Calculated properties

Mo3WTe8 in No. 187, neutral missing Mo atom (site 2 of 2), 36-atom supercell, elemental reference states; rev-vdW-DF2; defect formation energy 3.4 eV